Simulation summary

- interstitial H near the interface of SiO2 on Si(111), 2.0 Å into the amorphous SiO2 from interface 2, bonded to 1 O at charge +1, bonded to 1 H at charge -1: HSE06 (remark: one site in one model; shallow levels aren't counted; the defect moves or rebonds away from this site) stable charge with the Fermi level at the VBM of Si 1 e, stable charge with the Fermi level at the CBM of Si -1 e
- undercoordinated Si atom with three Si neighbours near the interface of an Al-doped HfO$_{2}$/SiO$_{2}$ stack on Si(001), 0.7 Å into the silicon from its upper (001) interface with SiO$_{2}$ (interface 1): HISS (remark: one site in one model; shallow levels aren't counted) stable charge with the Fermi level at the VBM of Si 1 e, stable charge with the Fermi level at the CBM of Si -1 e